Simulation summary

Crystal	System	Theory	Remark	Dissociation energy at 0 K [eV]
gas-phase dissociation PtMe2(cod)⁺ → PtMe2⁺ + cod	cod: 1,5-cyclooctadiene	ωB97M-V//ωB97X-D3(BJ)	not checked against measurements	3.23
gas-phase reaction WFCl2⁻ → WCl2⁻ + F	-	ωB97M-V//ωB97X-D3(BJ)	not checked against measurements; a ground state's spin is unsure	5.09
gas-phase reaction GeF(OH)2⁻ → GeF(OH)⁻ + OH	-	ωB97M-V//ωB97X-D3(BJ)	not checked against measurements	4.47
gas-phase dissociation CH2=CF⁺ → CF⁺ + CH2	parent molecule: 1-fluorovinyl radical	ωB97M-V//ωB97X-D3(BJ)	not checked against measurements	5.78
gas-phase reaction CoCl2(PH3)⁻ → CoCl(PH3)⁻ + Cl	-	ωB97M-V//ωB97X-D3(BJ)	not checked against measurements	4.89
gas-phase dissociation V(NEtMe)⁻ → V + NEtMe⁻	-	ωB97M-V//ωB97X-D3(BJ)	not checked against measurements; a ground state's spin is unsure	2.84
removal of one neutral hydrogen atom from SnH3(SH)⁺ in vacuum to leave SnH2(SH)⁺	-	ωB97M-V//ωB97X-D3(BJ)	not checked against measurements	1.12
the gas-phase dissociation ZnH(NH2)⁺ → ZnH⁺ + NH2	-	ωB97M-V//ωB97X-D3(BJ)	not checked against measurements	2.49
gas-phase dissociation tBuCHO⁺ → tBu⁺ + HCO	parent molecule: 2,2-dimethylpropanal	ωB97M-V//ωB97X-D3(BJ)	not checked against measurements	0.66
gas-phase reaction GeCl2(NH2)⁻ → GeCl(NH2)⁻ + Cl	-	ωB97M-V//ωB97X-D3(BJ)	not checked against measurements	4.53
gas-phase dissociation HfBr(NMe2)3⁻ → HfBr(NMe2)2 + NMe2⁻	-	ωB97M-V//ωB97X-D3(BJ)	not checked against measurements; the ion is at best metastable; a dipole-bound anion wouldn't show in this basis	3.43
the gas-phase dissociation GaMe2(NHtBu)⁺ → GaMe2 + NHtBu⁺ (rearranged)	-	ωB97M-V//ωB97X-D3(BJ)	not checked against measurements	0.94
gas-phase fragmentation of CCl2I⁺ to Cl⁺ and neutral CClI	-	ωB97M-V//ωB97X-D3(BJ)	not checked against measurements	8.24
gas-phase dissociation AlCpH2⁻ (rearranged) → AlH2 + Cp⁻	-	ωB97M-V//ωB97X-D3(BJ)	not checked against measurements; the ion is at best metastable	1.71
the gas-phase dissociation Zn(OH)(acac)⁻ → Zn(OH) + acac⁻	acac: acetylacetonato	ωB97M-V//ωB97X-D3(BJ)	not checked against measurements	1.71
gas-phase reaction Te(CF3)2⁻ → Te(CF3)⁻ + CF3	-	ωB97M-V//ωB97X-D3(BJ)	not checked against measurements	0.79